Simulation summary

PBEsol predicts that the neutral H interstitial in rutile germanium oxide (24-atom host supercell, Ge-rich regime) has a formation energy of 1.61 eV.
PBEsol gives the (110) surface of K in Im-3m (18.7 Å film) a work function Φ of 2.41 eV. When it is measured, the work function is 2.39 eV (single crystal, (110) face).
PBE gives a Hf-on-Nb substitution in NbMoCN in #156 (1/9 substitution) an electronic density of states near the Fermi level (within about 0.4 eV) of 0.366 states/eV per atom.
LDA predicts that a Si-on-B substitution in GaBNSb in #160 (1/7 substitution) (remark: doubtful: it includes the strain energy of another functional's geometry) has a substitution energy of 1.17 eV.
PBEsol predicts that a neutral lattice vacancy (site 1 of 2) in Sm-type metallic lithium (periodic cell with 48 atoms) has an electronic density of states near the Fermi level (within about 0.4 eV) of 0.473 states/eV per atom.
LDA gives the (010) surface of B3N2P in Cm (8.0 Å film) an electronic density of states near the Fermi level (within about 0.2 eV) of 0.079 states/eV per atom.
MACE-MPA-0 (machine-learned potential) predicts that a (010)-oriented VMnB2 surface in #38 (thickness t = 6.0 Å) has a surface energy per unit area of 3.26 J/m^2.
PBE+D3 gives GaAlAs2 in #156 a calculated smallest direct gap of 0.877 eV.
PET-OMat-S (machine-learned potential) gives a neutral Zn antisite on the Cd site (site 1 of 4) in Cd2ZnSeSTe in #25 (24-atom supercell, referenced to the pure elements) a formation energy of -0.10 eV.
LDA predicts that LaYO2I2 in #74 has a V/N of 23.6 Å³/atom.
PBE gives PtCoOSe in R3m (remark: without LO-TO splitting) a maximum zone-center phonon frequency (no LO-TO splitting) of 595 1/cm.
PBEsol gives a sheet of BiOCl a unit cell dimension a of 3.842 Å, a mean NN distance of 2.550 Å, a distance between the outermost atomic planes of 5.279 Å and a Bi–neighbour distance averaged over the 4 closest atoms of 2.305 Å.
PBEsol predicts that a (110)-oriented Zr2CN surface in #123 (thickness t = 11.5 Å) has a N(EF) of 0.234 states/eV per atom.
PBE predicts that Ni2AsBi in #187 (remark: doubtful: it includes the strain energy of another functional's geometry) has a ΔHf of -0.02 eV atom⁻¹.
PBE+D3 gives the neutral B vacancy in cristobalite-like boron phosphate (periodic cell with 48 atoms) a cell spin magnetic moment of 3 Bohr magnetons and a maximum site-projected spin moment of 0.621 Bohr magnetons.
rev-vdW-DF2 predicts that a sheet of CuAlPBr in #160 (1 monolayer) has a ΔHf of -0.12 eV atom⁻¹.
PBEsol gives Ti2CO6 in #21 a ΔHf of -2.33 eV atom⁻¹.
r2SCAN gives a (010)-oriented 2-manganese tetraphosphide surface in #2 (thickness t = 10.8 Å) (remark: doubtful) a work function Φ of 5.40 eV.
r2SCAN predicts that neutral interstitial Cd in ScCd3 in #194 (periodic cell with 24 atoms) has an electronic density of states near the Fermi level (within about 0.4 eV) of 0.482 states/eV per atom.
mBJ predicts that GeTiN2O in P21 (remark: doubtful) has an electron effective mass of 3.32 m_0.
PBE predicts that Li7Au2N3 in R-3m has a c44 of 23.24 GPa.
HSE06@PBE gives the (100) surface of HfGeO4 in Cmmm (6.6 Å film) a calculated smallest direct gap of 3.127 eV.
PBE+D3(BJ) predicts that a vanadium-on-Mo substitution in WMoS4 in #164 (1/8 substitution) has a substitution energy of 0.06 eV.
PET-OMAD-S (machine-learned potential) gives a neutral S interstitial in In2SeS in P-6m2 (32-atom cell, from the pure elements) (remark: doubtful: it includes the strain energy of another functional's geometry) a formation energy of -0.07 eV.